Relaxed structures from a DFT study of Be on Al's site at the Al core of the 30° Shockley partial in AlAs (F-43m)

They can include metastable forms and reference structures, such as a clean host or a free molecule. Learned potentials proposed many of the starting structures, and made any amorphous part.

The defect in the dipole's cell (Al287As288Be, charge +1), relaxed in r2SCAN:
576
Lattice="21.4726 -19.6914 0.9582 20.3661 19.6914 -0.876 0 0 16.0645" pbc="T T T"
As 12.512 9.416 -0.372
Al 14.847 10.232 -0.259
Al 28.776 10.223 -0.314
As 17.218 6.142 -0.202
As 24.189 6.131 -0.165
Al 26.503 6.947 -0.214
Al 19.543 6.951 -0.167
As 19.514 9.41 -0.187
As 26.467 9.403 -0.229
Al 21.835 10.222 -0.18
As 14.871 12.702 -0.242
As 21.834 12.682 -0.151
Al 17.207 13.512 -0.164
Al 24.149 13.497 -0.179
As 21.948 2.855 -0.08
Al 17.289 3.686 -0.132
Al 24.258 3.674 -0.097
As 17.267 15.975 -0.085
As 24.169 15.956 -0.107
Al 19.604 16.807 -0.057
Al 15.241 0.415 0.044
Al 22.075 0.401 0.043
As 12.995 -0.462 0.129
Al 26.901 -2.857 0.25
Al 13.016 -2.926 0.281
As 29.336 -6.961 0.393
As 31.688 -3.615 0.401
Al 10.744 -6.312 0.464
Al 31.664 -6.103 0.487
As 10.779 -3.899 0.47
As 8.403 -7.023 0.591
Al 6.103 -2.905 0.707
Al 34.038 -2.81 0.811
As 6.147 -0.431 0.845
Al 3.908 0.443 0.947
As 41.252 -0.418 1.041
Al 38.95 0.419 1.094
As 34.166 -0.354 1.16
As 4.234 2.885 1.2
Al 6.595 3.683 1.27
As 6.652 6.144 1.374
As 32.151 3.071 1.52
Al 34.471 3.755 1.463
As 34.578 6.202 1.503
Al 8.998 6.93 1.557
Al 29.973 6.986 1.629
Al 11.345 10.257 1.614
As 11.441 2.817 1.667
As 13.707 6.137 1.712
As 29.941 9.438 1.675
As 9.595 -0.616 1.756
Al 13.765 3.678 1.788
Al 27.75 3.683 1.815
As 20.709 6.134 1.849
As 27.669 6.145 1.784
Al 23.028 6.947 1.841
Al 16.039 6.954 1.791
As 16.021 9.416 1.761
As 22.994 9.405 1.825
Al 18.35 10.229 1.817
Al 25.31 10.217 1.786
As 18.363 12.691 1.845
As 25.298 12.674 1.814
As 18.462 2.862 1.9
As 25.438 2.864 1.91
Al 20.78 3.677 1.916
Al 20.688 13.509 1.866
As 20.737 15.971 1.944
Al 23.058 16.803 1.927
As 30.081 -0.425 1.969
Al 25.55 0.413 2.043
As 16.311 -0.414 2.107
As 23.253 -0.422 2.061
Al 11.786 0.402 2.056
Al 18.616 0.41 2.064
As 18.749 -16.814 2.19
Al 21.069 -15.984 2.158
As 21.14 -13.526 2.241
As 21.079 -3.692 2.187
Al 16.44 -2.872 2.213
Al 23.394 -2.875 2.195
Al 16.515 -12.687 2.301
Al 23.464 -12.708 2.253
As 16.528 -10.233 2.329
As 23.488 -10.248 2.283
Al 18.841 -9.42 2.284
Al 25.815 -9.435 2.329
As 18.821 -6.963 2.27
As 25.809 -6.973 2.303
Al 14.18 -6.166 2.35
Al 21.137 -6.148 2.254
As 14.141 -3.707 2.309
As 28.095 -3.693 2.288
Al 30.41 -2.83 2.328
Al 32.188 0.754 2.269
Al 28.134 -6.153 2.376
Al 9.564 -3.018 2.395
As 30.494 -10.282 2.473
Al 11.889 -9.453 2.46
As 11.88 -7.004 2.496
As 32.838 -6.952 2.522
Al 7.242 -6.213 2.611
Al 35.18 -6.159 2.715
As 7.253 -3.76 2.666
Al 7.496 0.412 2.734
As 35.236 -3.693 2.791
Al 37.59 -2.881 2.889
As 2.834 -0.423 2.961
Al 0.544 0.422 3.008
As 37.798 -0.424 3.081
Al 35.5 0.396 3.152
As 7.817 2.822 3.265
As 35.642 2.868 3.412
Al 33.425 7.001 3.529
Al 10.187 3.588 3.608
Al 31.162 3.821 3.632
As 10.18 6.072 3.594
As 12.512 9.413 3.644
As 31.102 6.255 3.661
Al 12.51 6.935 3.698
Al 28.784 10.236 3.695
As 14.946 2.857 3.836
As 28.898 2.87 3.841
As 17.212 6.135 3.815
As 24.196 6.137 3.849
Al 19.539 6.95 3.849
Al 26.508 6.957 3.787
As 19.514 9.411 3.829
As 26.473 9.414 3.785
Al 14.847 10.229 3.758
Al 21.837 10.227 3.835
As 14.869 12.697 3.775
Al 24.163 13.509 3.837
As 21.959 2.86 3.933
Al 17.278 3.676 3.888
Al 24.268 3.68 3.907
As 21.844 12.689 3.865
Al 17.203 13.508 3.855
As 17.258 15.97 3.937
As 24.214 15.974 3.908
Al 29 0.404 4.011
Al 19.591 16.803 3.964
As 19.803 -0.417 4.069
As 26.703 -0.42 4.078
Al 15.087 0.408 4.081
Al 22.101 0.407 4.059
As 22.218 -16.81 4.157
Al 17.584 -15.985 4.207
Al 24.551 -15.983 4.173
As 17.611 -3.694 4.218
As 24.576 -3.697 4.224
Al 19.916 -2.872 4.188
As 12.749 -0.429 4.192
As 17.665 -13.524 4.29
As 24.625 -13.524 4.263
Al 19.981 -12.703 4.256
Al 26.959 -12.711 4.33
As 20 -10.242 4.289
As 26.994 -10.245 4.349
Al 15.373 -9.425 4.349
Al 22.32 -9.427 4.287
As 15.355 -6.972 4.342
As 22.306 -6.967 4.27
Al 24.629 -6.155 4.297
Al 17.663 -6.15 4.28
Al 12.958 -2.884 4.302
Al 26.894 -2.868 4.261
As 13.069 -10.249 4.438
As 29.343 -6.952 4.404
As 31.703 -3.592 4.391
Al 29.329 -9.431 4.456
Al 10.689 -6.15 4.487
Al 31.67 -6.086 4.493
As 10.645 -3.658 4.5
As 8.396 -7 4.607
Al 6.173 -2.903 4.719
Al 34.081 -2.857 4.802
As 6.428 -0.435 4.814
Al 4.086 0.412 4.936
Al 32.288 0.697 4.877
As 41.217 -0.424 5.072
Al 38.931 0.421 5.12
As 34.42 -0.442 5.195
As 4.261 2.869 5.208
Al 6.611 3.673 5.27
As 6.661 6.138 5.378
Al 34.57 3.774 5.452
As 34.597 6.216 5.519
Al 9.002 6.93 5.566
Al 11.344 10.259 5.627
As 11.396 2.787 5.707
As 32.285 3.019 5.652
As 13.695 6.119 5.732
Al 29.953 7.015 5.682
As 29.939 9.457 5.7
Al 13.741 3.653 5.814
Al 27.723 3.692 5.826
As 27.662 6.149 5.796
Al 16.03 6.945 5.808
As 16.017 9.409 5.779
As 22.992 9.404 5.84
Al 18.348 10.225 5.833
Al 25.308 10.214 5.801
As 25.293 12.669 5.834
As 18.467 2.863 5.912
As 25.425 2.861 5.928
Al 20.784 3.679 5.927
As 20.71 6.135 5.864
Al 23.028 6.947 5.854
As 18.363 12.688 5.861
Al 20.689 13.508 5.879
Al 23.062 16.808 5.931
As 30.31 -0.351 6.02
Al 18.627 0.41 6.049
As 20.74 15.971 5.955
As 16.33 -0.42 6.06
As 23.255 -0.421 6.092
Al 25.554 0.408 6.067
As 18.741 -16.81 6.198
Al 21.063 -15.98 6.172
As 21.082 -3.689 6.211
Al 16.441 -2.875 6.213
Al 23.397 -2.875 6.214
As 21.139 -13.521 6.256
Al 16.536 -12.677 6.313
Al 23.462 -12.699 6.269
As 23.492 -10.238 6.298
Al 18.848 -9.415 6.303
Al 25.82 -9.425 6.346
As 18.824 -6.959 6.292
As 25.821 -6.961 6.318
Al 14.186 -6.169 6.349
Al 21.14 -6.147 6.274
As 14.143 -3.713 6.287
As 28.126 -3.669 6.294
Al 30.449 -2.795 6.323
Al 11.658 0.388 6.274
As 16.535 -10.225 6.35
Al 11.894 -9.452 6.443
As 11.883 -7.006 6.442
Al 28.15 -6.137 6.386
As 30.495 -10.282 6.485
As 32.836 -6.95 6.532
Al 7.238 -6.225 6.64
Al 9.536 -3.015 6.633
Al 35.182 -6.174 6.739
As 7.231 -3.777 6.72
As 35.238 -3.71 6.818
Al 37.59 -2.887 6.915
As 2.86 -0.415 6.914
Al 0.561 0.422 6.991
Al 7.365 0.436 6.956
As 37.811 -0.428 7.135
Al 35.545 0.453 7.175
As 9.539 -0.608 7.255
As 7.778 2.857 7.301
As 35.683 2.9 7.437
Al 33.434 7.02 7.541
Al 10.165 3.606 7.638
As 10.172 6.085 7.612
Al 31.121 3.792 7.654
As 31.119 6.228 7.679
Al 12.507 6.939 7.713
As 12.511 9.416 7.658
Al 28.773 10.227 7.725
As 14.969 2.859 7.849
As 17.217 6.143 7.831
Al 26.498 6.951 7.808
As 19.513 9.411 7.845
As 26.465 9.405 7.802
Al 14.848 10.227 7.778
As 14.873 12.695 7.798
As 28.868 2.895 7.86
Al 17.289 3.688 7.9
Al 24.257 3.679 7.926
As 24.188 6.133 7.866
Al 19.542 6.952 7.864
Al 21.835 10.223 7.852
As 21.833 12.683 7.882
Al 17.208 13.507 7.873
Al 24.149 13.497 7.854
As 24.169 15.956 7.927
Al 29.053 0.454 7.971
As 21.949 2.857 7.951
As 17.269 15.972 7.958
Al 19.606 16.806 7.983
As 19.769 -0.413 8.09
As 26.766 -0.414 8.081
Al 15.239 0.416 8.076
Al 22.079 0.403 8.079
As 22.221 -16.81 8.167
Al 17.627 -15.973 8.233
Al 24.556 -15.986 8.178
As 17.594 -3.687 8.236
As 24.593 -3.688 8.239
Al 19.904 -2.869 8.204
As 12.994 -0.461 8.161
As 17.676 -13.516 8.309
As 24.627 -13.525 8.271
Al 19.992 -12.696 8.275
Al 26.963 -12.721 8.34
As 20.008 -10.237 8.306
Al 22.327 -9.421 8.305
As 22.316 -6.962 8.287
Al 17.653 -6.145 8.297
Al 24.639 -6.148 8.312
Al 13.016 -2.925 8.314
Al 26.916 -2.869 8.268
As 26.994 -10.252 8.363
Al 15.367 -9.417 8.365
As 15.34 -6.962 8.361
As 29.339 -6.957 8.42
As 31.686 -3.609 8.406
As 13.051 -10.222 8.455
Al 29.328 -9.437 8.471
Al 10.744 -6.311 8.497
Al 31.667 -6.104 8.51
As 10.779 -3.899 8.503
As 8.403 -7.021 8.627
Al 6.103 -2.905 8.74
Al 34.049 -2.894 8.812
As 6.146 -0.431 8.88
Al 3.907 0.442 8.983
As 34.322 -0.426 9.137
As 41.264 -0.421 9.092
Al 38.969 0.422 9.149
As 4.233 2.886 9.233
Al 6.595 3.684 9.302
As 6.651 6.145 9.406
Al 34.599 3.781 9.472
As 34.59 6.216 9.533
Al 32.256 0.677 9.56
Al 8.998 6.929 9.589
Al 11.344 10.255 9.645
As 11.44 2.817 9.699
As 32.273 3.049 9.695
As 13.706 6.138 9.744
Al 29.959 6.997 9.711
As 29.943 9.443 9.719
As 9.595 -0.616 9.788
Al 13.764 3.678 9.82
As 27.661 6.154 9.816
Al 16.038 6.954 9.825
As 16.02 9.416 9.798
Al 25.308 10.217 9.819
As 25.299 12.674 9.846
As 18.462 2.863 9.932
As 25.42 2.861 9.943
Al 20.78 3.679 9.948
Al 27.708 3.703 9.871
As 20.708 6.135 9.881
Al 23.025 6.948 9.874
As 22.993 9.405 9.857
Al 18.35 10.227 9.851
As 18.363 12.689 9.881
Al 20.689 13.507 9.9
As 20.738 15.969 9.982
Al 23.06 16.802 9.962
As 16.309 -0.414 10.139
As 23.273 -0.419 10.091
As 30.191 -0.405 10.082
Al 11.786 0.402 10.088
Al 18.612 0.41 10.095
Al 25.577 0.41 10.07
As 18.755 -16.81 10.23
Al 21.076 -15.982 10.194
As 21.086 -3.688 10.219
Al 16.439 -2.871 10.246
Al 23.403 -2.874 10.226
As 21.143 -13.522 10.275
Al 16.538 -12.679 10.33
Al 23.468 -12.705 10.285
As 23.493 -10.243 10.316
Al 18.848 -9.416 10.316
As 18.825 -6.96 10.302
As 25.818 -6.965 10.335
Al 21.142 -6.145 10.286
As 14.141 -3.707 10.342
As 28.116 -3.679 10.318
As 16.533 -10.228 10.361
Al 25.82 -9.43 10.361
Al 14.181 -6.166 10.383
Al 28.147 -6.149 10.406
Al 9.564 -3.018 10.428
Al 30.451 -2.866 10.368
As 30.493 -10.282 10.505
Al 11.895 -9.452 10.498
As 11.88 -7.005 10.529
As 32.835 -6.952 10.552
Al 7.242 -6.213 10.647
As 7.254 -3.76 10.699
Al 35.178 -6.167 10.755
As 35.224 -3.693 10.836
Al 7.498 0.412 10.766
Al 37.582 -2.887 10.926
As 2.836 -0.424 11.001
As 37.758 -0.421 11.126
Al 0.547 0.422 11.055
Al 35.49 0.475 11.19
As 7.817 2.823 11.296
As 35.656 2.912 11.477
Al 10.188 3.588 11.64
As 10.18 6.073 11.626
Al 33.435 6.991 11.577
As 31.116 6.214 11.709
Al 12.511 6.936 11.73
As 12.511 9.414 11.677
Al 28.784 10.233 11.744
Al 31.112 3.78 11.778
As 17.212 6.134 11.848
Al 26.502 6.96 11.835
As 26.471 9.415 11.818
Al 14.845 10.232 11.794
As 14.865 12.703 11.816
As 14.945 2.856 11.868
As 28.851 2.898 11.893
Al 17.278 3.675 11.921
As 24.192 6.138 11.881
Al 19.539 6.949 11.883
As 19.515 9.409 11.862
Al 21.838 10.225 11.869
As 21.846 12.687 11.897
Al 17.201 13.51 11.888
Al 24.164 13.507 11.87
As 24.217 15.973 11.941
As 21.956 2.86 11.965
Al 24.263 3.683 11.951
As 17.252 15.974 11.973
Al 19.588 16.803 11.998
As 19.801 -0.418 12.095
As 26.731 -0.421 12.109
Al 15.085 0.408 12.113
Al 22.099 0.406 12.083
Al 29.002 0.466 12.073
As 22.22 -16.81 12.195
Al 24.552 -15.983 12.208
As 17.61 -3.696 12.249
Al 19.916 -2.873 12.219
As 12.748 -0.43 12.225
Al 17.615 -15.972 12.256
As 17.668 -13.515 12.329
As 24.624 -13.524 12.297
Al 19.986 -12.698 12.291
As 20.002 -10.238 12.323
Al 22.323 -9.423 12.32
As 22.309 -6.963 12.303
Al 17.662 -6.152 12.312
Al 24.634 -6.153 12.33
As 24.584 -3.692 12.256
Al 12.957 -2.885 12.335
Al 26.907 -2.875 12.297
Al 26.958 -12.712 12.363
As 26.992 -10.246 12.382
Al 15.372 -9.43 12.384
As 15.354 -6.976 12.375
As 29.336 -6.957 12.441
As 31.684 -3.618 12.446
As 13.067 -10.259 12.473
Al 29.326 -9.436 12.489
Al 10.689 -6.152 12.522
Al 31.666 -6.113 12.534
As 10.645 -3.66 12.533
As 8.396 -7.003 12.643
Al 6.175 -2.902 12.752
Al 34.04 -2.87 12.842
As 6.432 -0.435 12.846
Al 4.091 0.411 12.97
As 41.192 -0.422 13.107
As 34.273 -0.397 13.164
Al 38.901 0.426 13.168
As 4.264 2.868 13.241
Al 6.613 3.673 13.302
As 6.661 6.138 13.41
Al 34.53 3.771 13.528
As 34.582 6.21 13.573
Al 9.003 6.93 13.598
Al 32.234 0.744 13.721
As 11.397 2.788 13.74
As 29.943 9.429 13.731
Al 11.345 10.256 13.662
As 32.203 3.107 13.85
Al 13.742 3.653 13.846
As 13.695 6.119 13.765
As 27.661 6.153 13.831
Al 16.03 6.944 13.841
Al 29.974 6.976 13.771
As 16.017 9.409 13.811
Al 25.307 10.212 13.837
As 18.466 2.861 13.944
Al 27.726 3.7 13.944
As 20.71 6.133 13.896
Al 23.028 6.946 13.891
As 22.992 9.402 13.873
Al 18.348 10.224 13.865
As 18.364 12.688 13.892
As 25.294 12.668 13.867
Al 20.689 13.508 13.911
As 25.424 2.865 13.964
Al 20.783 3.677 13.962
As 20.742 15.97 13.985
Al 23.063 16.808 13.962
As 16.328 -0.422 14.091
As 23.244 -0.423 14.11
As 30.177 -0.405 14.113
Al 18.626 0.408 14.078
Al 25.537 0.414 14.096
As 18.741 -16.81 14.248
Al 21.065 -15.981 14.211
As 21.08 -3.692 14.241
Al 16.439 -2.878 14.245
Al 23.395 -2.876 14.246
As 21.136 -13.522 14.292
Al 23.46 -12.7 14.303
As 23.489 -10.24 14.332
Al 18.842 -9.419 14.337
As 18.821 -6.962 14.324
Al 21.137 -6.149 14.306
As 14.142 -3.716 14.319
As 28.11 -3.679 14.341
Al 11.659 0.388 14.307
Al 16.524 -12.684 14.356
As 16.529 -10.231 14.386
Al 25.818 -9.429 14.38
As 25.815 -6.965 14.353
Al 14.183 -6.174 14.383
Al 28.143 -6.148 14.428
Al 30.441 -2.859 14.405
As 30.495 -10.282 14.519
Al 11.89 -9.462 14.484
As 11.882 -7.014 14.474
As 32.835 -6.953 14.573
Al 7.237 -6.223 14.673
Al 9.537 -3.015 14.665
Al 35.172 -6.15 14.773
As 7.232 -3.775 14.752
As 35.212 -3.675 14.864
Al 37.572 -2.879 14.947
As 2.858 -0.415 14.942
Al 0.559 0.421 15.017
Al 7.368 0.437 14.989
As 37.722 -0.415 15.157
As 9.54 -0.608 15.288
Al 35.434 0.465 15.277
As 7.78 2.857 15.334
As 35.651 2.907 15.501
As 10.173 6.086 15.644
Al 33.367 6.984 15.598
Al 10.166 3.606 15.67
As 31.105 6.08 15.717
Al 12.508 6.939 15.747
Be 31.068 3.813 15.774
As 14.969 2.858 15.881
As 28.981 2.951 15.894
As 19.766 -0.416 16.119
As 26.707 -0.406 16.106
Al 28.967 0.518 16.065
As 22.224 -16.812 16.201
Al 24.558 -15.986 16.211
Al 19.901 -2.872 16.236
Al 17.599 -15.977 16.274
As 17.667 -13.52 16.347
As 24.627 -13.527 16.303
Al 19.982 -12.7 16.309
As 20.003 -10.241 16.339
Al 22.322 -9.425 16.338
As 22.31 -6.966 16.319
Al 17.648 -6.15 16.33
Al 24.632 -6.15 16.346
As 17.591 -3.691 16.267
As 24.583 -3.69 16.272
Al 26.963 -12.723 16.372
As 26.993 -10.255 16.396
Al 15.352 -9.431 16.401
As 15.335 -6.972 16.394
As 13.04 -10.246 16.49
Al 29.326 -9.439 16.505
